Simulation summary

Within SCAN, cubic Li3NaBr4 [No. 221] (remark: doubtful: it includes the strain energy of another functional's geometry) is found to have a mixing energy relative to NaBr and LiBr in the Fm-3m structure of 19.02 meV atom⁻¹. tetragonal LiNaBr2 [No. 123] was studied in PW91 (remark: doubtful: it includes the strain energy of another functional's geometry), where its mixing energy relative to NaBr and LiBr in the Fm-3m structure equals 29.81 meV atom⁻¹.